{"formula": "tetragonal KrF2(112) on top of tetragonal CaO2(001)", "xc": "r2SCAN+rVV10 with HSE06 band edges", "valence band offset of KrF2 with respect to CaO2 [eV]": -1.93, "conduction band offset of KrF2 with respect to CaO2 [eV]": -2.40}
{"formula": "trigonal SrMg2Sb2(0001) on top of cubic BaSnO3(110)", "xc": "r2SCAN+rVV10 with HSE06 band edges", "valence band offset of SrMg2Sb2 with respect to BaSnO3 [eV]": 3.01, "conduction band offset of SrMg2Sb2 with respect to BaSnO3 [eV]": 1.72}
{"formula": "hexagonal ZnS(10-10) [4H polytype] on top of orthorhombic Ba3P4(110)", "xc": "r2SCAN+rVV10 with HSE06 band edges", "valence band offset of ZnS with respect to Ba3P4 [eV]": -1.85, "conduction band offset of ZnS with respect to Ba3P4 [eV]": 0.523}
{"formula": "cubic InSb(110) on top of tetragonal CuInSe2(110)", "xc": "r2SCAN+rVV10 with HSE06 band edges", "valence band offset of InSb with respect to CuInSe2 [eV]": 0.620, "conduction band offset of InSb with respect to CuInSe2 [eV]": -0.0326}
{"formula": "monoclinic As2Te3(100) on top of hexagonal BaAgSb(0001)", "xc": "r2SCAN+rVV10 with HSE06 band edges", "valence band offset of As2Te3 with respect to BaAgSb [eV]": -1.07, "conduction band offset of As2Te3 with respect to BaAgSb [eV]": -0.759}
{"formula": "F-43m GaSb(110) on P21/m HfS3(001), fit 2", "xc": "r2SCAN+rVV10 with HSE06 band edges", "valence band offset of GaSb with respect to HfS3 [eV]": 1.91, "conduction band offset of GaSb with respect to HfS3 [eV]": 0.587}
{"formula": "PbFCl-type LaSF(101) on top of hexagonal LaBr3(10-11), fit 2", "xc": "r2SCAN+rVV10 with HSE06 band edges", "valence band offset of LaSF with respect to LaBr3 [eV]": 0.663, "conduction band offset of LaSF with respect to LaBr3 [eV]": -1.39}
{"formula": "cubic Ho2O3(110) on top of cubic InP(110)", "xc": "r2SCAN+rVV10 with HSE06 band edges", "remark": "4f levels left out", "valence band offset of Ho2O3 with respect to InP [eV]": -1.96, "conduction band offset of Ho2O3 with respect to InP [eV]": 2.20}
{"formula": "cubic PbSe(111) on top of hexagonal MoS2(0001)", "xc": "r2SCAN+rVV10 with HSE06 band edges", "valence band offset of PbSe with respect to MoS2 [eV]": 1.04, "conduction band offset of PbSe with respect to MoS2 [eV]": -0.100}
{"formula": "orthorhombic TlAgTe(001) on top of rhombohedral SnSb2Te4(0001)", "xc": "r2SCAN+rVV10 with HSE06 band edges", "valence band offset of TlAgTe with respect to SnSb2Te4 [eV]": 0.0925, "conduction band offset of TlAgTe with respect to SnSb2Te4 [eV]": 0.754}
{"formula": "palmierite-type Ba3V2O8(0001) on top of hexagonal GaN(11-20)", "xc": "r2SCAN+rVV10 with HSE06 band edges", "valence band offset of Ba3V2O8 with respect to GaN [eV]": -2.00, "conduction band offset of Ba3V2O8 with respect to GaN [eV]": 0.140}
{"formula": "Fm-3m TbN(100) on P4mm BaTiO3(100)", "xc": "r2SCAN+rVV10 with HSE06 band edges", "remark": "4f levels left out", "valence band offset of TbN with respect to BaTiO3 [eV]": 1.49, "conduction band offset of TbN with respect to BaTiO3 [eV]": -1.06}
{"formula": "tetragonal AlInAs2(100) [zincblende (110)] on top of monoclinic Cu2SiS3(010)", "xc": "r2SCAN+rVV10 with HSE06 band edges", "valence band offset of AlInAs2 with respect to Cu2SiS3 [eV]": 0.188, "conduction band offset of AlInAs2 with respect to Cu2SiS3 [eV]": -0.920}
{"formula": "rhombohedral AgInO2(01-12) on top of cubic PbS(100)", "xc": "r2SCAN+rVV10 with HSE06 band edges", "valence band offset of AgInO2 with respect to PbS [eV]": -1.37, "conduction band offset of AgInO2 with respect to PbS [eV]": -0.196}
{"formula": "F-43m BeSe(110) on Fm-3m Mg2Si(110)", "xc": "r2SCAN+rVV10 with HSE06 band edges", "valence band offset of BeSe with respect to Mg2Si [eV]": -1.44, "conduction band offset of BeSe with respect to Mg2Si [eV]": 1.36}
{"formula": "C2/m As2Te3(001) on P63/m Si3N4(10-10)", "xc": "r2SCAN+rVV10 with HSE06 band edges", "valence band offset of As2Te3 with respect to Si3N4 [eV]": 1.95, "conduction band offset of As2Te3 with respect to Si3N4 [eV]": -3.17}
{"formula": "tetragonal InGaAs2(100) [zincblende (110)] on top of tetragonal Bi2OS2(001)", "xc": "r2SCAN+rVV10 with HSE06 band edges", "valence band offset of InGaAs2 with respect to Bi2OS2 [eV]": 0.924, "conduction band offset of InGaAs2 with respect to Bi2OS2 [eV]": 0.544}
{"formula": "orthorhombic Sc2S3(001) on top of cubic Si(110), fit 4", "xc": "r2SCAN+rVV10 with HSE06 band edges", "valence band offset of Sc2S3 with respect to Si [eV]": -1.65, "conduction band offset of Sc2S3 with respect to Si [eV]": -0.838}
{"formula": "P-1 In4Sn3O12(001) on P63/mmc MoTe2(0001), fit 2", "xc": "r2SCAN+rVV10 with HSE06 band edges", "valence band offset of In4Sn3O12 with respect to MoTe2 [eV]": -2.08, "conduction band offset of In4Sn3O12 with respect to MoTe2 [eV]": -0.509}
{"formula": "tetragonal HgI2(001) on top of anti-Ruddlesden-Popper Ca4P2O(001), fit 2", "xc": "r2SCAN+rVV10 with HSE06 band edges", "valence band offset of HgI2 with respect to Ca4P2O [eV]": -0.929, "conduction band offset of HgI2 with respect to Ca4P2O [eV]": -1.20}
{"formula": "triclinic CaGe2O5(010) on top of tetragonal Ba2ZnN2(110)", "xc": "r2SCAN+rVV10 with HSE06 band edges", "valence band offset of CaGe2O5 with respect to Ba2ZnN2 [eV]": -3.74, "conduction band offset of CaGe2O5 with respect to Ba2ZnN2 [eV]": -0.256}
{"formula": "tetragonal BaCu2O2(100) on top of palmierite-type Ba3V2O8(0001)", "xc": "r2SCAN+rVV10 with HSE06 band edges", "valence band offset of BaCu2O2 with respect to Ba3V2O8 [eV]": 2.39, "conduction band offset of BaCu2O2 with respect to Ba3V2O8 [eV]": -0.367}
{"formula": "Fm-3m TmN(100) on Fd-3m Si(100)", "xc": "r2SCAN+rVV10 with HSE06 band edges", "remark": "4f levels left out", "valence band offset of TmN with respect to Si [eV]": -0.828, "conduction band offset of TmN with respect to Si [eV]": -1.01}
{"formula": "tetragonal LaCuOS(101) on top of c-BN(110)", "xc": "r2SCAN+rVV10 with HSE06 band edges", "valence band offset of LaCuOS with respect to BN [eV]": 1.06, "conduction band offset of LaCuOS with respect to BN [eV]": -1.88}